AgTiNbO5 [C2/m] was studied in DFT-r2SCAN, where its ρ equals 5.01 g/cm^3, its decomposition energy ΔEd (compound minus competing phases) equals 13 meV atom⁻¹ and its cohesive energy Ec equals 6.07 eV/atom.
Within r2SCAN+rVV10, BiAuSe2 [C2/m] is found to have a ρ of 9.74 g/cm^3, a decomposition energy ΔEd (compound minus competing phases) of 153 meV atom⁻¹, a cohesive energy Ec of 3.08 eV/atom and an electronic DOS g(EF) of 0.17 per eV per atom.
Within DFT-r2SCAN, α-CaF2 is found to have a ρ of 3.22 g/cm^3, a decomposition energy ΔEd (compound minus competing phases) of -1359 meV atom⁻¹ and a cohesive energy Ec of 5.53 eV/atom. Measurements on CaF2 (Fm-3m) find a density of 3.2 g/cm³ (fluorite) and a cohesive energy of 5.348 eV per atom (enthalpy of atomization).
CaB2O4 [P21/c] was studied in DFT-r2SCAN, where its ρ equals 3.33 g/cm^3, its decomposition energy ΔEd (compound minus competing phases) equals 28 meV atom⁻¹ and its cohesive energy Ec equals 6.60 eV/atom. Experiment gives CaB2O4 (calciborite, Pccn) a density of 2.89 g/cm³ (calculated from X-ray cell).
Within r2SCAN+rVV10, Cu6InP3 [P3m1] is found to have a ρ of 6.44 g/cm^3, a decomposition energy ΔEd (compound minus competing phases) of 42 meV atom⁻¹, a cohesive energy Ec of 3.91 eV/atom and an electronic DOS g(EF) of 0.29 per eV per atom.
Within DFT-r2SCAN, RuNb2O5 [Cm] is found to have a ρ of 5.46 g/cm^3, a decomposition energy ΔEd (compound minus competing phases) of 83 meV atom⁻¹, a cohesive energy Ec of 6.62 eV/atom and an electronic DOS g(EF) of 0.15 per eV per atom.
Li2AsF [Cmcm] (no spin) was studied in r2SCAN+rVV10, where its ρ equals 2.45 g/cm^3 and its cohesive energy Ec equals 3.34 eV/atom.
Sr3Zn2O5 [Cmcm] was studied in DFT-r2SCAN, where its ρ equals 5.11 g/cm^3 and its cohesive energy Ec equals 4.62 eV/atom.
FeN [F-43m] was studied in DFT-r2SCAN, where its ρ equals 5.30 g/cm^3, its decomposition energy ΔEd (compound minus competing phases) equals -106 meV atom⁻¹ and its cohesive energy Ec equals 4.88 eV/atom.
Within DFT-r2SCAN, Ni3Hg2S2 [R-3m] is found to have a ρ of 9.17 g/cm^3, a cohesive energy Ec of 3.26 eV/atom and an electronic DOS g(EF) of 0.431 per eV per atom.
Sc6MnNi [P21/m] was studied in DFT-r2SCAN, where its ρ equals 3.77 g/cm^3, its decomposition energy ΔEd (compound minus competing phases) equals 47 meV atom⁻¹, its cohesive energy Ec equals 4.11 eV/atom and its electronic DOS g(EF) equals 0.72 per eV per atom.
Cu3NbO4 [I23] was studied in DFT-r2SCAN, where its ρ equals 5.44 g/cm^3, its decomposition energy ΔEd (compound minus competing phases) equals 116 meV atom⁻¹ and its cohesive energy Ec equals 5.12 eV/atom.
Within DFT-r2SCAN, MoCo3Ni3 [P21/m] is found to have a ρ of 9.46 g/cm^3, a decomposition energy ΔEd (compound minus competing phases) of 25 meV atom⁻¹ and a cohesive energy Ec of 4.83 eV/atom.
Ca2NiP2 [C2/m] (no spin) was studied in r2SCAN+rVV10, where its ρ equals 3.51 g/cm^3, its cohesive energy Ec equals 4.33 eV/atom and its electronic DOS g(EF) equals 0.368 per eV per atom.
Within r2SCAN+rVV10, P3O7 [Cc] is found to have a ρ of 2.65 g/cm^3, a decomposition energy ΔEd (compound minus competing phases) of 32 meV atom⁻¹ and a cohesive energy Ec of 5.15 eV/atom.
ZrTa5C2 [P21/m] was studied in DFT-r2SCAN, where its ρ equals 13.66 g/cm^3, its decomposition energy ΔEd (compound minus competing phases) equals 47 meV atom⁻¹, its cohesive energy Ec equals 8.08 eV/atom and its electronic DOS g(EF) equals 0.43 per eV per atom.
PbCu2Se2 [Pnma] was studied in r2SCAN+rVV10, where its ρ equals 8.14 g/cm^3, its decomposition energy ΔEd (compound minus competing phases) equals 64 meV atom⁻¹ and its cohesive energy Ec equals 3.64 eV/atom.
Sr2GaRuO6 [I4/m] was studied in DFT-r2SCAN, where its ρ equals 6.19 g/cm^3, its decomposition energy ΔEd (compound minus competing phases) equals -19 meV atom⁻¹ and its cohesive energy Ec equals 5.27 eV/atom.
Within DFT-r2SCAN, K2Zn3Po4 [P-4m2] (no spin) is found to have a ρ of 6.05 g/cm^3 and a cohesive energy Ec of 2.20 eV/atom.
Na2NiSiO4 [P2/m] was studied in DFT-r2SCAN, where its ρ equals 4.29 g/cm^3, its decomposition energy ΔEd (compound minus competing phases) equals 156 meV atom⁻¹ and its cohesive energy Ec equals 4.91 eV/atom.
Within DFT-r2SCAN, Ti8Pt9Ge8 [F-43m] (no spin) is found to have a ρ of 10.44 g/cm^3, a cohesive energy Ec of 5.63 eV/atom and an electronic DOS g(EF) of 0.118 per eV per atom.
Tl2Cd3Te4 [P-3m1] was studied in r2SCAN+rVV10, where its ρ equals 6.84 g/cm^3, its decomposition energy ΔEd (compound minus competing phases) equals 45 meV atom⁻¹ and its cohesive energy Ec equals 2.49 eV/atom.
Mn2O(AsO4) [C2/c] was studied in r2SCAN+U, where its ρ equals 4.43 g/cm^3.
Ni2GaAlS5 [C2/m] was studied in r2SCAN+rVV10, where its ρ equals 4.19 g/cm^3, its decomposition energy ΔEd (compound minus competing phases) equals 22 meV atom⁻¹ and its cohesive energy Ec equals 4.34 eV/atom.